Computed values

When a W atom (in C4O4W; bonded to 4 C, and to 4 Cu of the surface) of the adsorbed product of the step W(CO)5* → W(CO)4* + CO* (earlier: W(CO)6 dissociates at its bond to CO) on bare Cu(111) (coverage 1.14 per nm²) is calculated with r2SCAN on r2SCAN+rVV10 geometries (remark: the product may have lower forms), the ground-state QTAIM charge of W is 1.28 e, the W Bader charge (core-hole state, incl. hole charge) is 0.89 e and the increase in the adsorbate's Bader electron population with the core hole (an overestimate of the charge transfer) is 1.04.